amorphous form of InGaZnO₄, Zn atom (neighbours O at 1.98, 1.99 and 2.00 Å; H at 1.60 Å; nearest metal Zn at 2.75 Å; 1.6 Å from the defect) at an O vacancy holding one H (charge -1; as H on metal; the missing O was bonded to 1 Ga and 3 Zn; nearest metals Zn at 1.8 Å, Zn at 1.9 Å, Zn at 2.0 Å, Ga at 3.0 Å and In at 3.3 Å) / r2SCAN ΔSCF (remark: not checked against measurements; a learned potential made the glass; it may ionize in a larger cell; metals trap two of the electrons, and in HSE06 such forms are almost never as stable as charge +1; without the cell's charged background, about 0.2 eV higher per unit of positive charge) / Zn 2p chemical shift in binding energy, referenced to the average of all Zn sites in the defect-free film 0.16 eV
amorphous SiO2 with 4.1 OH per nm², band of the bend of OH bonded to Si (mixed with the antisymmetric Si-O stretch of O bonded to two Si; the 2nd highest in wavenumber of 3 such; one mode per cell) at the reacting site before the step O-H* + O-SiMe2(NMe2)* → (O)2SiMe2* + HNMe2 (earlier: SiMe2(NMe2)2 binds at O-H and loses NMe2 as HNMe2), 1.5 nm² cell / r2SCAN+rVV10 (remark: such values missed their lab check in r2SCAN+rVV10; one small patch, and a learned potential made the glass) / harm. freq. 1108 1/cm
CH₃NH₂ on Mo(111) / detailed balance with unit sticking on RPBE//rev-vdW-DF2 (remark: the same calculation in rev-vdW-DF2 missed its lab check on binding energies) / log₁₀ of the desorption rate coefficient in s⁻¹ at 200 °C 9.1 / log₁₀ of the desorption rate coefficient in s⁻¹ at 300 °C 10.3 / log₁₀ of the desorption rate coefficient in s⁻¹ at 400 °C 11.0
antipolar Pbca phase of HfO₂, on a (011) polar-phase template at 0% epitaxial strain, each phase in its own minimum-energy orientation / LDA (remark: not checked against measurements) / energy difference from the polar Pca2_1 film, E − E_film(Pca2_1) -18.3 meV per formula unit